DFT results

DFT-HSE06 predicts that a Si dangling bond backed by two C and one N near the nitrided SiO2/4H-SiC(11-20) interface (0.6 Å into the 4H-SiC from interface 1, total charge 0, reaction: Si• + HCl → Si-Cl + H) (remark: one path at one site in one model; the products have a lower arrangement; not checked against measurements) has a final-state energy relative to the isolated neutral dangling bond and gas-phase HCl of 0.61 eV.